Calculated properties

We ran r2SCAN+rVV10 on the etch step (*Si)3SiCl + Br2(g) → (*Si)2SiBrCl + *SiBr (Br2 breaking the Si-Si back bond) on Si(111) covered by 1 ML Cl (one per top Si atom) (1.15 nm² surface cell) and found that its ΔZPE_ads (before reaction) is 0.01 eV.